Computed values

C_O defect near the interface between amorphous SiO2 and the amorphous InGaZnO4 beneath it, 2.5 angstroms inside the InGaZnO4 (amorphous) from interface 2 | DFT-r2SCAN (remark: one site in one model; a metastable level in HSE06; the glass itself may hold the carrier; includes a wider rearrangement of the stack; an unsure charge correction; its depth differs with its charge; the same calculation in HSE06 missed its lab check) | (+3/+2) charge transition level above the a-InGaZnO4 VBM: 0.96 eV
N_O defect near the interface between amorphous Al2O3 and the amorphous InGaZnO4 beneath it, 0.2 angstroms inside the InGaZnO4 (amorphous) from interface 1 | TASK (remark: one site in one model; one charge is only metastable; the glass itself may hold the carrier; includes a wider rearrangement of the stack; an unsure charge correction; its depth differs with its charge; the same calculation in HSE06 missed its lab check) | (+7/+5) charge transition level above the a-InGaZnO4 VBM: -0.99 eV